Calculated properties

[DFT (PBEsol)] α-AuTi3 (Pm-3m), (111) surface, 7.0 Å film: mean distance to the nearest neighbour = 2.804 Å, distance between the film's outermost nuclei = 4.613 Å, shortest distance between two atoms = 2.799 Å
[DFT-LDA] CdBiS2Br(110) (C2/m, No. 12), 7.8 Å slab: electron affinity = 4.52 eV
[vdW-DF-cx] Be3CS (P3m1, No. 156), Cl-on-S substitution (Cl(S)), -1.2% biaxial strain in the (0001) plane (indexed on the ordered cell), 25% Cl doping: calculated widest gap near the Fermi level = 0.558 eV, calculated gap between filled and empty levels = 0.000 eV
[r2SCAN+D3(BJ)] WN (P3m1), neutral N vacancy, 36-atom cell: density of states within about 0.4 eV of the Fermi level = 0.624 states/eV per atom
[DFT (PBE)] Co2NiSi6 (C2/m), Zn substituting for Ni, 1 in 4: density of states within about 0.4 eV of the Fermi level = 0.216 states/eV per atom
[DFT (PBEsol)] Si2CGe (P3m1, No. 156), neutral missing Si atom (V(Si)) (site 1 of 4), vs. pure elements, 32 atoms/cell (remark: doubtful): defect formation energy = 0.25 eV
[DFT-LDA] PdSeS (P21/c) (remark: doubtful: it includes the strain energy of another functional's geometry): energy of formation = -0.34 eV per atom
[GFN1-xTB (tight binding)] Cu6BrCl5 (P31m, No. 157): bulk modulus = 58 GPa
[DFT (PBE)] Rb3Bi, (0001) surface slab, approximately 12 Å thick, with Na on the outermost Rb sites: mean distance to the nearest neighbour = 3.643 Å, height between the outermost atoms = 8.602 Å, distance from a replaced site to the nearest atom of the rest of the film = 3.486 Å
[DFT (PBE)] TiSiC2(11-20) (R3m, No. 160), 6.4 Å slab: mean distance to the nearest neighbour = 1.885 Å, distance between the film's outermost nuclei = 5.013 Å, shortest distance between two atoms = 1.816 Å
[DFT (PBE)] corundum-type In2O3(10-11) (R-3c, No. 167), 4.6 Å slab: mean distance to the nearest neighbour = 2.093 Å, distance between the film's outermost nuclei = 2.838 Å, shortest distance between two atoms = 2.041 Å
[DFT (PBE)] Mo2Fe, (001) surface slab, ~13 Å slab cut parallel to {110} of the cubic parent structure, with Re occupying the outermost Mo sites: density of states within about 0.2 eV of the Fermi level = 0.990 states/eV per atom, spin polarisation near the Fermi level = 1.60 %, largest spin moment on one atom = 2.368 μB